Calculated properties

When Cu<sub>3</sub>VSe<sub>2</sub>S<sub>2</sub> (space group #35) is calculated with B3LYP (remark: doubtful: the run may have ended in a false, metastable or unconverged electronic or spin state), the calculated band gap is 2.2 eV.

When Sc2InN3 (space group P-3m1) is calculated with r2SCAN meta-GGA, the calculated band gap is 1.4 eV.

We ran HSE06@PBE on Rb<sub>2</sub>ClI(110) surface (space group #123) (8.8 Å film) and found that its calculated band gap is 4.4 eV.

We ran optB88-vdW on Sn2Ge2Se3Te (space group Pm) (remark: doubtful: the k-points may have missed a band edge, or a crossing of bands) and found that its calculated band gap is 0.5 eV.